Simulation summary

| compound | system | theory | remark | log10 defect diffusivity (cm²/s), 100 °C, EF at conduction band minimum, trapping at q = 0 | log10 defect diffusivity (cm²/s), 200 °C, EF at conduction band minimum, trapping at q = 0 | log10 defect diffusivity (cm²/s), 300 °C, EF at conduction band minimum, trapping at q = 0 | log10 defect diffusivity (cm²/s), 400 °C, EF at conduction band minimum, trapping at q = 0 |
|---|---|---|---|---|---|---|---|
| missing oxygen atom in a low-density amorphous InGaZnO₄ network of 5.53 g/cm³ | 168-atom model no. 4 | DD-PBE0 + transition-state theory with r2SCAN prefactors | a learned potential made the glass; not checked against measurements; the highest saddle's energy is only estimated; corrected for the glass's own relaxation | -34.5 | -27.3 | -22.4 | -19.0 |